Calculated properties

Within DFT (r2SCAN), the (11-20) surface of ZrTiNbN3 (space group P3m1) (4.6 Å film) is found to have a work function of 3.27 eV.
A film, in (001) orientation, of molybdenum digermanide (about 8 Å thick, with Al for the outermost Ge) was studied in DFT (r2SCAN), where its density of states within about 0.2 eV of the Fermi level equals 0.716 states/eV per atom.
Within PBE+U, ordered Cd$_{0.5}$Zn$_{1.5}$SO (space group Amm2, No. 38) is found to have a hole mass (harmonic mean over directions) of 0.482 m_e.
Within DFT (r2SCAN), Ge substituting for Si (site 3 of 4) in SnSi4C5 (space group P3m1) (1 in 12) is found to have a calculated widest gap near the Fermi level of 1.208 eV and a calculated gap between filled and empty levels of 1.208 eV.